HSE06+D3 gives RuO4 (ruthenium oxide) (space group C2/c) (pressurized to 3 GPa) (remark: doubtful) a hole mass (harmonic mean over directions) of 2.176 m_e.
r2SCAN predicts that Mg2Cd3Se3Te2 (space group R3m) (-4.5% (10-10) biaxial strain) has a hole mass (harmonic mean over directions) of 0.327 m_e, an energy relative to the unstrained cell of 26.75 meV/atom and a mean in-plane stress, positive in tension of -3.042 GPa.
MS0 gives GeH2I2 (space group C2/m) (remark: doubtful) a hole mass (harmonic mean over directions) of 1.261 m_e.
HSE06 gives K2TaNbO6 (space group R3m) (remark: doubtful) a hole mass (harmonic mean over directions) of 1.345 m_e.